Simulation summary

crystal & system & functional & remark & result \\
\hline
amorphous HfO2 bearing 6.7 fluorine atoms per square nanometer & reaction MoO2Cl2 → MoO2Cl* + Cl* (with one of the surface's O pulled off it and onto the Mo in the product's settled form), 1.19 nm² periodic slab model & optB88-vdW//r2SCAN+rVV10 & not checked against measurements; one patch of a glass that a learned potential made; the slab has a lower form & E(adsorbed products) − E(separated reactants), with the surface annealed -1.80 eV \\
clean TiN(100) & reaction [C2H6N]* + RuCpEt(CO)2 → [C2H6N]Ru(C5H5)Et(CO)* + CO (RuCpEt(CO)2 = dicarbonyl(cyclopentadienyl)(ethyl)ruthenium) at a full inhibitor layer of bis(dimethylamino)dimethylsilane (bound by SiMe2(NMe2)2 → SiC4H12N* + C2H6N*; 1.1 per nm²), less one molecule per cell,, 1.78 nm² periodic slab model & r2SCAN+rVV10 & not checked against measurements & ΔEr for forming the adsorbed products from the non-interacting reactants 1.07 eV; ΔE_rxn (separated reactants → separated products) 0.98 eV \\